Computed values

Within r2SCAN, CoMnCaGe₂ (space group No. 119) is found to have a V/N of 17 A^3/atom.
BiPd₂Ba₂ (space group No. 71) was studied in r²SCAN+rVV10, where its formation energy equals -0.8 eV atom⁻¹.
Within r²SCAN+rVV10, K2ZnTe2 (space group Ibam) is found to have an electric field gradient Vzz at K of 0.81 ×10²¹ V/m², a quadrupole asymmetry parameter for potassium of 0.95, a K quadrupolar coupling magnitude of 1.17 MHz, a highest nuclear quadrupole resonance frequency of potassium of 0.670 MHz, an electric field gradient Vzz at Zn of 0.47 ×10²¹ V/m² and a quadrupole asymmetry parameter for zinc of 0.20.
Within r2SCAN, Pd₅Sc₆ (space group No. 65) is found to have a first-neighbor distance r(Sc–Pd) of 2.81 Å.
PtYLa (space group No. 129) was studied in r2SCAN, where its Pt 5d orbital occupancy per atom equals 8.9 and its band center ε_5d − EF of occupied Pt states equals -3.54 eV.
ZnRh₉Co₂ (space group No. 123) was studied in r2SCAN, where its μ_0M_s equals 0.58 T and its Fermi-level spin polarization equals -29 %.
Within r2SCAN, Sn₄Au₂Ag (space group No. 12) is found to have a silver 4d density of states at the Fermi energy per eV per silver atom of 0.060, a gold 5d density of states at the Fermi energy per eV per gold atom of 0.075, a tin 5s density of states at the Fermi energy per eV per tin atom of 0.066 and a tin 5p density of states at the Fermi energy per eV per tin atom of 0.43.
Within r²SCAN+rVV10, Y2Bi (space group P4/nmm) is found to have a bare conduction-electron plasma energy Ep of 2.89 eV, a lowest of the three principal unscreened plasma energies of 1.42 eV, a lowest plasmon frequency of 13.54 eV, a solar energy absorption of an opaque layer of 56 %, a visible light transmission (VLT) through a 10 nm film of 38 % and a width of the photon-energy range with hyperbolic dispersion of 0.10 eV.
Within r2SCAN, V₂TaRbO₈ (space group No. 62) is found to have a bulk modulus divided by modulus of rigidity of 1.77, a longitudinal elastic wave velocity (vl) of 3.51 km s⁻¹, a vt of 1.99 km s⁻¹, a mean sound velocity vm of 2.21 km s⁻¹, a Debye temp. of 263 K and a minimum lattice thermal conductivity of 0.66 W/(m K).
Au₄AgMg₂Ca (space group No. 166) was studied in r2SCAN, where its R at λ = 450 nm equals 66 %, its R at λ = 550 nm equals 76 %, its R at λ = 633 nm equals 77 % and its R at λ = 650 nm equals 77 %.
Cs₂IrCl₆ (cesium hexachloroiridate(IV)) (space group No. 225) was studied in HSE06, where its calculated direct gap Eg^dir equals 1.44 eV.
Within r2SCAN, Ga₂Rh₃Mn (space group No. 164) (remark: metallic, and in good metals electrons carry most of the heat) is found to have a κe at 300 K (Wiedemann–Franz, PBEsol) of 74 W/(m K), a bulk modulus divided by modulus of rigidity of 2.14, a longitudinal elastic wave velocity (vl) of 5.67 km s⁻¹, a vt of 3.05 km s⁻¹, a mean sound velocity vm of 3.40 km s⁻¹, a Debye temp. of 424 K and a minimum lattice thermal conductivity of 1.1 W/(m K).
Within r²SCAN+U, Ni₃Nd₄O₈ (space group No. 139) is found to have a max. spin moment in a sphere (excl. 4f moments) of 1.38 μB.
V₃Zn₂O₈ (space group No. 186) was studied in HSE06, where its maximum absolute site-projected moment within V spheres equals 0.80 μB.
Ta₂CrTe₆ (space group No. 2) was studied in r²SCAN+rVV10, where its density of states at the Fermi energy including spin-orbit interaction equals 0.27 per eV per atom.
C₂₄H₂₂Cl₂CoN₆O₂ (space group No. 2) was studied in r²SCAN+rVV10 shifted to the HSE06 gap, where its refractive index at 589 nm for light polarized at 29° to a equals 1.66, its index of refraction at 589 nm along a principal axis tilted 22° from b equals 1.71 and its n(589 nm) at 32° from c equals 1.84.
Sr4ZnIn2 (space group R-3m) was studied in r2SCAN, where its average partial charge on strontium by Bader partitioning equals 1.25 e, its average partial charge on zinc by Bader partitioning equals -0.99 e and its average partial charge on indium by Bader partitioning equals -2.00 e.
Within r2SCAN, Cu4(NH3)(CN2)2 (space group P63mc) is found to have an E(VB) − E(VB−1) of 0.00 eV.
IrY₃ (space group No. 63) was studied in r2SCAN, where its mass per unit volume equals 6.98 g cm⁻³.
Cu₅La₄Sb₈ (space group No. 99) was studied in r2SCAN, where its bandgap calculated with spin–orbit coupling (SOC) equals 0.00 eV.
Within r2SCAN, CdK₂P₂O₇ (space group No. 15) is found to have a C46 of -0.6 GPa.
Gd2GeCl2 (space group P-3m1) was studied in r²SCAN+rVV10, where its Néel temperature equals 16 K, its T_ord (mean field) equals 36 K, its Curie–Weiss temperature equals -73 K, its spin-wave bandwidth equals 3.9 meV and its maximum magnon velocity equals 2.0 km s⁻¹.
Within r²SCAN+U, CrFeMnO₄ (space group No. 91) is found to have an in-plane (ab) hole effective mass of 8.1 m_e and an effective mass of holes in the c direction of 3.3 m_e.
Within r2SCAN, InZn₃Ti₄ (space group No. 123) is found to have an In quadrupolar coupling magnitude of 248 MHz and a highest nuclear quadrupole resonance frequency of indium of 41.4 MHz.
Within HSE06, C₄₂H₃₀N₂O₂ (space group No. 2) is found to have a calculated E_gap of 2.6 eV.
Zn₉Au₄Ti₁₁ (space group No. 65) was studied in r2SCAN, where its net spin moment with SOC equals 1.81 μB per formula unit.
Within r²SCAN shifted to the HSE06 gap, WInO₄F (space group No. 12) is found to have a n(0) of 1.73, an ion-clamped dielectric constant of 2.99, a real refractive index (589 nm) of 1.75, a long-wavelength Δn of 0.030, a birefringence at 589 nm of 0.032 and an Abbe value of 41.
Within r2SCAN, Ga₈Co₄Sr (space group No. 139) is found to have a mean atoms-in-molecules (AIM) basin volume for Sr of 16.5 Å^3, a mean atoms-in-molecules (AIM) basin volume for Co of 13.4 Å^3 and a mean atoms-in-molecules (AIM) basin volume for Ga of 15.5 Å^3.
Al₂Pt₃La (space group No. 191) was studied in r2SCAN, where its ħω_p equals 5.73 eV, its root mean square (RMS) electron velocity on the Fermi surface equals 8.56 ×10⁵ m/s, its bulk resistivity × electron mean free path equals 13.3 ×10⁻¹⁶ Ω m², its lowest plasma frequency ωp equals 3.71 eV, its largest principal plasma frequency equals 8.41 eV and its ρ0λ along the best axis equals 6.64 ×10⁻¹⁶ Ω m².
Within r2SCAN, AlTaPd₂ (space group No. 123) is found to have a wavelength of the dip in R(λ) of 420 nm and a R at the reflectance dip of 34 %.
C₁₁H₁₄N₂O₆S (space group No. 4) was studied in r²SCAN+rVV10, where its electron DOS effective mass equals 2.8 m_e, its Nc at 300 K equals 1.1e+20 cm⁻³, its spacing of the two lowest CBs equals 0.21 eV, its hole mass equals 12 m_e, its mh* (DOS) equals 14 m_e and its effective density of states in the valence band at 300 K equals 1.3e+21 cm⁻³.
The 237Np Mössbauer spectrum of NpSr₂Rb₂S₆ (space group No. 12) was studied in r²SCAN+rVV10, where its Np Mössbauer isomer shift with respect to NpAl₂ equals -35 mm/s.